We ran r2SCAN on In2AsBi (P4mm, tetragonal) and found that its near-Fermi-level density of states (DOS, window half-width ≈ 0.2 eV) is 0.220 states/eV per atom and its mean Fermi velocity ⟨v_F⟩ is 5.383 10⁵ m/s.
When LiAlPI (R3m) is calculated with LDA, the unit-cell parameter a is 4.184 Å and the unit cell dimension c is 19.41 Å.
When a 2D sheet of 3R-niobium(IV) sulfide (2 layers thick) is calculated with PBEsol, the WF is 6.3 eV.
When the neutral Au vacancy (VAu) in intermetallic Pt3Au (C2/c, monoclinic) (supercell size: 32 atoms) is calculated with PBEsol (remark: doubtful), the near-Fermi-level density of states (DOS, window half-width ≈ 0.4 eV) is 1.176 states/eV per atom.
When the neutral N vacancy (VN) (site 3 of 3) in ordered Sc0.8In0.2N (R-3m, rhombohedral) (supercell size: 30 atoms) is calculated with PBEsol, the average outward relaxation of the first-neighbor shell around the defect is 0.094 Å and the maximum host-atom displacement is 0.096 Å.
We ran PBE on O substituting for N in WN2 (Fd-3m) (1 in 16) (remark: doubtful) and found that its total spin moment per cell is 0.500 μ_B and its largest on-site spin moment is 0.059 μ_B.
When Ba2TiTaO6 (Cmmm) is calculated with PBE, the near-Fermi-level density of states (DOS, window half-width ≈ 0.4 eV) is 0.217 states/eV per atom.
We ran LDA on MnIrSi (manganese iridium silicide) (Pnma, orthorhombic) and found that its E_f is -0.4 eV/atom.